With r2SCAN+SOC, we obtain for a (100) slab of Pd3Ta (Pmmn, #59) (9.1 Å thin film) a workfunction of 4.80 eV. With DFT (r2SCAN), we obtain for a (001) slab of AgMgF4 (P21/c, #14) (13.5 Å thin film) a workfunction of 7.17 eV. With HISS, we obtain for a (11-20) slab of Bi2AsSe (R-3m, #166) (10.2 Å thin film) (remark: doubtful) a workfunction of 4.27 eV. With DFT (r2SCAN), we obtain for a (100) slab of SnSc5Te5 (C2/m, #12) (12.2 Å thin film) a workfunction of 3.89 eV.